Calculated properties

antiperovskite Ca3OSn; r2SCAN; closest Ca–O contact distance 2.41 Å; closest Ca–Sn contact distance 3.41 Å